Simulation summary

crystal & symmetry & functional & result \\
\hline
pyrochlore indium digermanate & - & DFT (r2SCAN) & lattice thermal conductivity along the a axis at 300 K from the Boltzmann transport equation with r2SCAN 2.66 W/m-K; b-axis lattice thermal conductivity at 300 K from the Boltzmann transport equation with r2SCAN 2.66 W/m-K; c-axis phonon thermal conductivity κ$_{ph}$ at T = 300 K (Boltzmann transport equation, r²SCAN meta-GGA) 2.66 W/m-K; mean free path above which phonons carry half of the heat at 300 K (Boltzmann transport, r²SCAN) 6.2 nm; average LTC at 300 K excluding isotope scattering, from r2SCAN Boltzmann transport calculations 2.67 W/m-K; 4-phonon to total scattering rate ratio for heat-carrying modes (phonon BTE, r2SCAN, 300 K) 16.1 % \\
dithorium triselenide & Pnma & r2SCAN+rVV10 & density ρ 8.91 g/cm^3; E$_{hull}$ (compound itself excluded from the hull) -7 meV atom⁻¹; crystal binding energy relative to isolated atoms 6.14 eV per atom; total DOS at the Fermi energy 0.46 per eV per atom \\
Re$_7$B$_3$ & P6$_3$mc & DFT (r2SCAN) & magnetic moment per atom 0.0 μ_B/atom \\
Cu$_2$ZnSiTeS$_3$ & Cm & DFT (r2SCAN) & lattice thermal conductivity along the most conductive direction at 300 K (BTE, r2SCAN) 6.50 W/m-K \\
PdCrSbO$_6$ & P4$_2$nm & Boltzmann equation in r2SCAN+U & proportion of κ$_{lat}$ due to intermode phonon tunnelling at 300 K (Boltzmann transport, r²SCAN+U) 1.43 %; mean relative phonon linewidth at 300 K (BTE, r2SCAN+U) 0.62 % \\
manganocolumbite (manganese(II) niobate) & - & hybrid DFT (HSE06) & calculated min. direct gap 3.46 eV; calculated electronic band gap E$_g$ with SOC included 3.43 eV \\
ordered AlSb$_{0.5}$P$_{0.5}$ & I$\bar{4}$2d & r2SCANh & ΔH$_f$ -0.5 eV per atom \\
Ta$_3$Sb & Pm$\bar{3}$n & DFT (r2SCAN) & redness minus yellowness (a* − b*) 5.1 \\
SmAuAs2 & Pnma & DFT (r2SCAN) & modulus of elasticity in shear 41 GPa; Young's modulus 104 GPa \\
GaSiO$_3$ & P$\bar{3}$1m & hybrid DFT (HSE06) & largest principal value of the lattice thermal conductivity tensor at 300 K (HSE06) 50.75 W/m-K \\
magnesium orthotellurate & R$\bar{3}$ & Meep, on r2SCAN with the gap of HSE06 & zone efficiency of a planar lens at 532 nm 14.8 % \\
AgGaAl$_4$S$_8$ & F$\bar{4}$3m & DFT (r2SCAN) & modulus of elasticity in shear 36 GPa; Young's modulus 94 GPa \\
Sc$_2$SnSb & R$\bar{3}$m & DFT (r2SCAN) & magnetic moment per atom 0.0 μ_B/atom \\
Li$_5$ReN$_4$(110) & Pmmn & r2SCAN+rVV10 & surface formation energy 1.1 J/m2 \\
VCu & P21/m & DFT (r2SCAN) & volume 13 Å³ per atom \\
SrZn$_5$(20$\bar{2}$1) & P6/mmm & DFT (r2SCAN) & surface formation energy 0.9 J/m2 \\